Calculated properties

| compound | symmetry | case | theory | ΔE for site exchange of a nearby atom pair [eV] |
|---|---|---|---|---|
| Y2Mo2O7 | I41/a | Mo and Y on each other's sites, charge: 0 | r²SCAN+U | 2.08 |